Calculated properties

orthorhombic Ni3Li (space group Pmm2) by r2SCAN meta-GGA => net magnetization 0.45 μB/atom
tetragonal Sc2CoGa (space group P4/mmm) by DFT-LDA => net magnetization 0.00 μB/atom
orthorhombic CoNiAgCu (space group Pmm2) by PBEsol+SOC => net magnetization 0.53 μB/atom
RbFeSe2 (space group C2/c) by DFT (PBEsol) => net magnetization 0.00 μB/atom
rhombohedral MnTiBr6 (space group R-3) by r2SCAN meta-GGA => net magnetization 0.62 μB/atom
rutile vanadium(IV) oxide, ε_[110] = -2.4%, uniaxial by r2SCAN meta-GGA => net magnetization 0.33 μB/atom
trigonal BaFeS2O8 (space group P-3m1), +1.5% uniaxial deformation along [0001], cell otherwise fixed by r2SCAN+rVV10 => net magnetization 0.33 μB/atom
triclinic C10H24Cu2N4O8 (space group P-1), P = 1 GPa by HSE06+D3(BJ) (remark: not the ground state) => net magnetization 0.04 μB/atom
CrBiO3 (space group Pm-3m) by DFT (PBEsol) => net magnetization 0.00 μB/atom [experiment: CrBiO3 (C2/c): saturation moment per atom = 0.01 μB (in a saturating field, approximate weak net moment of antiferromagnet, below 120 K)]
rhombohedral Ca2MnRh3 (space group R-3m) by DFT (PBEsol) => net magnetization 0.00 μB/atom
trigonal Ag2CrS2F (space group P-3m1), ↑↑↓↓ spin order by r2SCAN meta-GGA => net magnetization 0.00 μB/atom
monoclinic Mn3Cu5 (space group P2/m) by HSE06 hybrid DFT => net magnetization 0.00 μB/atom
L12 PuPd3 (space group Pm-3m) by HSE06 hybrid DFT (remark: not the ground state) => net magnetization 0.00 μB/atom
IrCo5Ni (space group Cmcm) by r2SCAN meta-GGA => net magnetization 1.52 μB/atom
rhombohedral Zr2Mo2CrC5 (space group R3m), +2% uniaxial deformation along [0001], cell otherwise fixed by HSE06 hybrid DFT => net magnetization 0.21 μB/atom
trigonal MnN2Se2 (space group P-3m1) by TASK => net magnetization 0.60 μB/atom
tetragonal FeCo5Ga4 (space group P4/mmm), -0.8% biaxial strain parallel to (100) by r2SCAN meta-GGA => net magnetization 0.62 μB/atom
tetragonal Co3Ir4 (space group I4/mmm) by r2SCAN meta-GGA => net magnetization 0.83 μB/atom
tetragonal Sr2Co4CuSb3 (space group P-4m2) by r2SCAN meta-GGA => net magnetization 0.47 μB/atom
monoclinic RbKMoCl4Br2 (space group C2), ε_[001] = -2.4%, uniaxial by HSE06 hybrid DFT => net magnetization 0.22 μB/atom
rhombohedral Nb3Co2Mo2 (space group R-3m) by HSE06 hybrid DFT => net magnetization 0.58 μB/atom
monoclinic RhCo6 (space group C2/m), +1.5% biaxial strain parallel to (001) by r2SCAN meta-GGA => net magnetization 1.76 μB/atom
orthorhombic SrPdFeAs2 (space group F222), +2.4% uniaxial deformation along [001], cell otherwise fixed by DFT-LDA => net magnetization 0.00 μB/atom
rhombohedral LiGaMn2O6 (space group R3), ferromagnetically ordered by WC => net magnetization 0.60 μB/atom